Crystal  Symmetry  Functional  Remark  Result
TiBiFe2O6  R3, No. 146  DFT (PBE)  not the ground state  density of states within about 0.2 eV of the Fermi energy 0.565 states/eV per atom; DOS spin polarization near EF -99.98 %; maximum atom-resolved spin moment 3.812 μB
Na6Se2O8FCl  Fm-3m, No. 225  DFT (PBEsol)  -  density 2.840 g/cm³; ⟨dNN⟩ 1.971 Å; lattice parameter a 10.38 Å; ⟨d⟩ from the Se site to its 4 NNs 1.662 Å